| Compound | Space group | System | Functional | Remark | A_iso(²⁹Si) [MHz] | Anisotropic HF interaction constant b for ²⁹Si (defined by A∥ = a + 2b) [MHz] |
|---|---|---|---|---|---|---|
| diamond cubic silicon | Fd-3m | Be at a substitutional site (Be_Si), charge -1, spin 1/2, about C3v symmetry, nucleus: Si with 3 Si at 2.36 Å and 1 Be at 2.37 Å, with the most spin | HSE06 | probably depends on the cell's size; the isotropic part lacks core polarization | -112 | -29.6 |
| 4H-silicon carbide | - | In atom occupying a Si lattice site (In_Si), 4H polytype, charge 0, spin 1/2, on the hexagonal site of Si, about C1 symmetry, nucleus: Si with 4 C at 1.86 to 1.89 Å, 5.01 Å from the atom with the most spin | PBEsol on HSE06 geometries | rough, as it's sensitive to the k-mesh; the isotropic part lacks core polarization | 8.91 | -2.13 |